Computed values

low-density a-InGaZnO₄ model with ρ = 4.75 g·cm⁻³, O atom (bonded to 1 In and 2 Zn; 3.37 Å from the defect) at an O vacancy (charge +2; the missing O was bonded to 1 In and 2 Zn; nearest metals In at 2.3 Å, Zn at 2.5 Å, Zn at 2.8 Å, Ga at 3.2 Å and Ga at 3.4 Å)
functional: LAK on r²SCAN geometries
remark: such values missed their lab check; a learned potential made the glass
NQCC C_Q for ¹⁷O: 5.38 MHz

single Os vacancy on Si-terminated OsSi(111) (CsCl type), bulk-truncated surface, most stable termination
functional: DFT (PBEsol)
remark: not checked against measurements; this ideal face wouldn't be stable in equilibrium
effective formation energy (stoichiometric bulk reference, 300 °C): 0.76 eV

isolated system of one neutral zinc atom and one neutral tantalum atom, lowest-energy electronic solution found, vs. two non-interacting atoms
functional: scalar-relativistic Hartree-Fock
remark: not checked against measurements; lacks spin-orbit coupling, which matters here
interatomic potential energy U(r) at r = 1.6 Å: 14.20 eV
interatomic potential energy U(r) at r = 1.8 Å: 7.084 eV
interatomic potential energy U(r) at r = 2 Å: 3.313 eV
interatomic potential energy U(r) at r = 2.2 Å: 1.470 eV
interatomic potential energy U(r) at r = 2.4 Å: 0.619 eV
interatomic potential energy U(r) at r = 2.6 Å: 0.263 eV

gas-phase dissociative electron attachment e⁻ + MoMeCl → MoMe⁻ + Cl
functional: PBE0-D3(BJ)//ωB97X-D3(BJ)
remark: not checked against measurements
thermochemical threshold Eth(0 K): 3.64 eV

cementite-type Pd₃P, r2SCAN-relaxed structure, c < a < b
functional: DFT (PBEsol)
specific Sharvin conductance, (001) plane: 0.460 ×10¹⁵ S/m²
specific Sharvin conductance, (100) plane: 0.449 ×10¹⁵ S/m²
specific Sharvin conductance, (010) plane: 0.401 ×10¹⁵ S/m²
specific Sharvin conductance, (110) plane: 0.452 ×10¹⁵ S/m²
specific Sharvin conductance, (101) plane: 0.445 ×10¹⁵ S/m²
specific Sharvin conductance, (011) plane: 0.440 ×10¹⁵ S/m²

amorphous SiC:H with a hydrogen content of 42 at.% (simulation cell Si₄₀C₄₄H₆₀), reaction Si-H + HF → Si-F + H2 of one molecule with one Si-H bond, local geometry of one 1.49 Å bond selected for an energetically low transition state: target Si 1.49 Å from its H and 1.85, 1.93 and 1.97 Å from its three C, outgoing H linked to 1 Si
functional: r²SCAN+rVV10
remark: not checked against measurements; the glass is a bond-switching model
pre-reaction complex (PRC) formation energy from the free gas molecule and the empty glass host: -0.37 eV

LiAu3Sn4 (space group P63mc), r2SCAN structure
functional: LAK
Fermi velocity averaged over the Fermi surface: 8.99 ×10⁵ m/s

gas-phase dissociative electron attachment e⁻ + ZnEt(NEtMe) → Zn(NEtMe)⁻ + C2H5
functional: r²SCAN-D4//ωB97X-D3(BJ)
remark: not checked against measurements
thermochemical threshold Eth(0 K): 1.45 eV

bare α-Al2O3(0001), N atom (bonded to N and C) of intact adsorbed benzotriazole, coverage 0.73 per nm²
functional: r²SCAN ΔSCF on r²SCAN+rVV10 geometries
remark: not checked against measurements; less sure, as electrons probably drifted into a level that the hole pulls down
core-level N 1s binding-energy shift (relative to N bonded to N and C in gaseous benzotriazole): -0.20 eV
final-state (screening) part of the N 1s shift (relative to N bonded to N and C in gaseous benzotriazole): -1.02 eV

OH-terminated amorphous HfO₂ (6.7 OH nm⁻²), reaction O-H* + Hf(NMe2)4 → O-Hf(NMe2)3* + HNMe2 (Hf(NMe2)4 = tetrakis(dimethylamido)hafnium) at a full inhibitor layer of benzenethiol (bound by PhSH + OH* → C6H5S* + H2O; 4.2 per nm²), less one molecule per cell,, lateral cell area 1.19 nm², under 10 Pa of gas
functional: transition-state theory on r²SCAN+rVV10
remark: not checked against measurements; a surface atom is drawn up, over an unknown barrier; from a constrained structure, not a true saddle; one patch of a glass that a learned potential made; with estimated vibrations
log10 of the prefactor of the reaction from the adsorbed state in s⁻¹ at 250 °C: 9.9
log10 of the surface reaction rate constant relative to the adsorbed state, k in s⁻¹, T = 250 °C: -4.7

Mo_2 on H-terminated α-cristobalite SiO₂(101) (Si-H density 4.9 nm⁻²), unreacted on the surface
functional: HSE06+D3(BJ)//r²SCAN+rVV10
remark: the same calculation in r2SCAN+rVV10 missed its lab check; rests on an intact structure that is metastable against reacting with the surface
energy of the heaped or upright form less the flat-lying form: 0.09 eV

cubic diamond (carbon), interstitial Ni (Niᵢ), neutral defects at 1e20 cm⁻³
functional: r²SCAN + T-matrix and Boltzmann transport
remark: this method missed its lab check
defect contribution to the mean phonon scattering rate at 4 THz: 36 ns⁻¹
defect contribution to the mean phonon scattering rate at 6 THz: 390 ns⁻¹
defect contribution to the mean phonon scattering rate at 8 THz: 70 ns⁻¹
defect contribution to the mean phonon scattering rate at 12 THz: 83 ns⁻¹
defect contribution to the mean phonon scattering rate at 16 THz: 160 ns⁻¹
defect contribution to the mean phonon scattering rate at 24 THz: 170 ns⁻¹